DFT results

| Crystal | Space group | System | Method | Remark | Result |
|---|---|---|---|---|---|
| adsorbate-free Ru(0001) | - | band of the antisymmetric stretch of H bonded to Ru and Si (mixed with the symmetric stretch of H bonded to Ru and Si; 2 modes per cell) at the reacting site after the step SiH3(NiPr2) → SiH3* + NiPr2*, 1.0 nm² cell | DFT-PBEsol | such values missed their lab check in r2SCAN+rVV10; the product may have lower forms | intensity-weighted mean harmonic frequency 844 cm⁻¹ |
| α-cristobalite SiO2(101) with 4.9 single silanols per nm² | - | band of the bend of OH bonded to Si (mixed with the Si-O stretch of OH bonded to Si; motion of the slab's own bonds; one mode per cell) at the reacting site before the step O-H* + SiH2I2 → O-SiH2I* + HI, 1.6 nm² cell | r2SCAN+rVV10 | such values missed their lab check in r2SCAN+rVV10 | band position (harmonic approximation) 983 cm⁻¹ |
| Si(001)-(2×1) slab with the remaining surface sites passivated by hydrogen | - | band of the umbrella of GeH3 bonded to Ge (one mode per cell) at the reacting site after the step Ge2H6(g) → Ge2H5* + H* (at the two atoms of one dimer (bare Ge and bare Ge)), 2.4 nm² cell | DFT-PBEsol | the product may have lower forms | band position (harmonic approximation) 746 cm⁻¹ |
| cubic Y2O3 | Ia-3 | Hf on Y's site next to interstitial O, charge -2, C1 symmetry, local vibrational mode: the 2nd highest of 3 | PBEsol at r2SCAN's lattice | its lab check passed, but had no case like this; may lie within the host's longitudinal optical band | harmonic wavenumber ν̃ 616 cm⁻¹ |
| adsorbate-free Cu(111) | - | band of the rock of CH3 bonded to Si (the 3rd highest in wavenumber of 3 such; one mode per cell) at the reacting site after the step SiMe3(NMe2) → SiMe3* + NMe2*, 0.9 nm² cell | rev-vdW-DF2 | such values missed their lab check in r2SCAN+rVV10; the product may have lower forms | band position (harmonic approximation) 671 cm⁻¹ |
| hydroxylated m-HfO2(001) with 7.6 bridging OH/nm² | - | band of the bend of OH bonded to two Hf and Mo (mixed with the bend of OH bonded to two Hf; the higher in wavenumber of 2 such; one mode per cell) at the reacting site after the step O-H* + MoO2Cl2 → O-MoO2Cl* + HCl, 1.1 nm² cell | r2SCAN+rVV10 | such values missed their lab check in r2SCAN+rVV10; the product may have lower forms | band position (harmonic approximation) 787 cm⁻¹ |
| wurtzite gallium(III) nitride | - | pair made of a substitutional Be impurity at the Ga site and a N vacancy, charge 0, C3v symmetry, local vibrational mode: the 3rd highest of 3, in a phonon gap | PBEsol at r2SCAN's lattice | its lab check passed, but had no case like this | harmonic wavenumber ν̃ 424 cm⁻¹ |
| InP(110) (bare) | - | band of the In-Cl stretch of Cl bonded to In (one mode per cell) at the reacting site after the step HfCl4 → HfCl3* + Cl*, 1.5 nm² cell | DFT-PBEsol | the product may have lower forms | band position (harmonic approximation) 317 cm⁻¹ |
| a-InGaZnO4 (6.9 OH/nm²) | - | band of the bend of OH bonded to two Zn (mixed with the twist of SiH2 bonded to two O; one mode per cell) at the reacting site after the step O-H* + O-SiH2(NHtBu)* → (O)2SiH2* + tBuNH2 (earlier: SiH2(NHtBu)2 binds at O-H and loses NHtBu as tBuNH2), 1.2 nm² cell | r2SCAN+rVV10 | such values missed their lab check in r2SCAN+rVV10; one small patch, and a learned potential made the glass; the product may have lower forms | band position (harmonic approximation) 762 cm⁻¹ |
| amorphous Si3N4 with 4.3 NH2 and 4.3 NH per nm² | - | band of the symmetric C-H stretch of CH3 bonded to N (the higher in wavenumber of 2 such; one mode per cell) at the reacting site after the step N-H* + Hf(NMe2)4 → N-Hf(NMe2)3* + HNMe2, 1.2 nm² cell | rev-vdW-DF2 | such values missed their lab check in r2SCAN+rVV10; one small patch, and a learned potential made the glass; the product may have lower forms | band position (harmonic approximation) 2897 cm⁻¹ |
| adsorbate-free Rh(111) | - | band of the bend of SiH bonded to Cl and two Rh (the lower in wavenumber of 2 such; one mode per cell) at the reacting site before the step SiH2Cl* → SiH2* + Cl* (earlier: SiH2Cl2 dissociates at its bond to Cl), 1.0 nm² cell | r2SCAN+rVV10 | such values missed their lab check in r2SCAN+rVV10 | band position (harmonic approximation) 604 cm⁻¹; harmonic frequency with H replaced by D 449 cm⁻¹ |
| zinc-blende AlAs | F-43m | C on As's site next to Si on Al's site, charge 0, C3v symmetry, local vibrational mode: the highest of 5 found about its light atoms, mainly a stretch of Si-C | HSE06 at r2SCAN's lattice | further local modes may be missing | harmonic wavenumber for a supercell of 64 lattice sites with single-k-point sampling 648 cm⁻¹ |
| 3C-SiC | F-43m | P on Si's site next to a vacancy of Si, 3C polytype, charge -1, Cs symmetry, local vibrational mode: the 3rd highest of 3, mostly of atoms other than the defect's P, in a phonon gap | HSE06 at r2SCAN's lattice | its lab check passed, but had no case like this | harmonic wavenumber ν̃ 737 cm⁻¹ |
| diamond(111), with one H on each top C atom | - | band of the rock of CH3 bonded to N (the 2nd highest in wavenumber of 4 such; 3 modes per cell) at the reacting site after the step C-H* + Hf(NMe2)4 → C-Hf(NMe2)3* + HNMe2, 0.9 nm² cell | r2SCAN+rVV10 | the product may have lower forms | intensity-weighted mean harmonic frequency 1143 cm⁻¹; harmonic frequency with H replaced by D 921 cm⁻¹ |
| adsorbate-free Ir(111) | - | band of the symmetric C-H stretch of CH2 bonded to C and Ir (mixed with the antisymmetric C-H stretch of CH3 bonded to C; one mode per cell) at the reacting site after the step ZnEt2 → ZnEt* + Et*, 1.0 nm² cell | DFT-PBEsol | such values missed their lab check in r2SCAN+rVV10; the product may have lower forms | band position (harmonic approximation) 2936 cm⁻¹ |
| baddeleyite (zirconium oxide) | - | pair made of a substitutional C impurity at the O site and a substitutional Ti impurity at the Zr site, charge +4, at a 3-fold site of O, C1 symmetry, local vibrational mode: the highest of 2, mainly a stretch of O-C | DFT-r2SCAN | its lab check passed, but had no case like this; the structure may be metastable in r2SCAN | harmonic wavenumber ν̃ 1455 cm⁻¹; harmonic wavenumber ν̃ with the defect's carbon-12 atom replaced by carbon-13 1421 cm⁻¹; harmonic vibrational frequency with ¹⁸O substituted for ¹⁶O at an O site 1.26 Å from the defect C atom 1425 cm⁻¹ |
| zinc-blende gallium(III) arsenide | F-43m, no. 216 | pair made of a substitutional B impurity at the Ga site and a substitutional O impurity at the As site, charge +1, Cs symmetry, local vibrational mode: the 2nd highest of 4 | DFT-r2SCAN | the structure may be metastable in r2SCAN | harmonic wavenumber ν̃ 520 cm⁻¹; harmonic wavenumber for a supercell of 64 lattice sites with single-k-point sampling 526 cm⁻¹; harmonic frequency ω with the defect oxygen atom labeled as ¹⁸O instead of ¹⁶O 518 cm⁻¹; harmonic local-mode frequency with boron-10 substituted for the defect's boron-11 atom 543 cm⁻¹ |
| MgO(100) (bare) | - | band of the skeletal bend at N bonded to two C and Mg (mixed with the Mg-N stretch of N bonded to two C and Mg; rock of CH3 bonded to N; one mode per cell) at the reacting site after the step SiMe3(NMe2) → SiMe3* + NMe2*, 1.4 nm² cell | r2SCAN+rVV10 | such values missed their lab check in r2SCAN+rVV10; the product may have lower forms | band position (harmonic approximation) 494 cm⁻¹; harmonic frequency with H replaced by D 441 cm⁻¹ |
| OH-terminated α-Al2O3(0001) with 15.3 bridging OH nm⁻² | - | band of the O-H stretch of weakly hydrogen-bonded OH bonded to two Al (one mode per cell) at the reacting site after the step O-H* + Hf(MeCp)2Me(OMe) → O-Hf(MeCp)2(OMe)* + CH4, 1.4 nm² cell | r2SCAN+rVV10 | such values missed their lab check in r2SCAN+rVV10; the product may have lower forms | band position (harmonic approximation) 3798 cm⁻¹; harmonic frequency with H replaced by D 2762 cm⁻¹ |
| wurtzite zinc(II) oxide | - | pair made of a substitutional S impurity at the O site and an O vacancy, charge 0, Cs symmetry, local vibrational mode: the highest of 3, in a phonon gap | DFT-r2SCAN | its lab check passed, but had no case like this | harmonic wavenumber ν̃ 353 cm⁻¹; harmonic frequency with ³⁴S substituted for the defect's ³²S 346 cm⁻¹ |
| HfZrO4 (hafnium zirconate) | Pc, no. 7 | pair made of a substitutional C impurity at the O site and a substitutional N impurity at the O site, polar orthorhombic phase, Hf and Zr in alternate (001) planes, charge +3, at a 4-fold site of O and a 3-fold site of O, C1 symmetry, local vibrational mode: the 3rd highest of 3 | RPBE at r2SCAN's lattice | its lab check passed, but had no case like this; the structure may be metastable in r2SCAN; may lie within the host's longitudinal optical band | harmonic wavenumber ν̃ 799 cm⁻¹ |